Q: What does PET-OMat-S (machine-learned potential) give for Ag2Sc (I4/mmm, tetragonal) (+1% uniaxial deformation along [110])?
A: The energy relative to the unstrained cell is 0.734 meV/atom and the uniaxial stress, positive in tension is 1.273 GPa.

Task: estimate the DFT (PBEsol) result for PZT 50/50 (Pmm2, orthorhombic) (ε_biax = -1% in the (001) plane).
Answer: volume 14 Å³ per atom